At the PBE+D3(BJ) level, orthorhombic C1 Ge4 Si2 Sn3 (Imm2) (remark: doubtful) shows a density of states within about 0.2 eV of the Fermi energy of 0.059 states/eV per atom.